DFT results

Calculations on a copper substitutional on hafnium in ordered Hf0.5Zr0.5O2 (Pc) (polar orthorhombic phase, Hf and Zr in alternate (001) planes, charge +2, spin 3/2, about C1 symmetry, nucleus: O with 1 Zr at 2.22 Å, 1 Hf at 2.25 Å and 1 O at 2.50 Å, with the most spin) with DFT-HSE06 (remark: a lower, rearranged state exists) yield a smallest-magnitude principal value of the ¹⁷O hyperfine tensor of 25.2 MHz, a principal component of A(¹⁷O) with the second-largest magnitude of 28.4 MHz, a largest-magnitude principal value of the ¹⁷O hyperfine tensor of -103 MHz and a core spin-polarisation contribution to A_iso(¹⁷O) of 38.5 MHz.
Calculations on the removal of one surface atom as Ag(g) on initially bare Ag(111), after adsorbing 1.2 I per nm² (0.86 nm² cell) with RPBE//r2SCAN+rVV10 (remark: not checked against measurements; an upper bound) yield a removal energy at the easiest site found, with any ligands taken from the surface of 2.25 eV.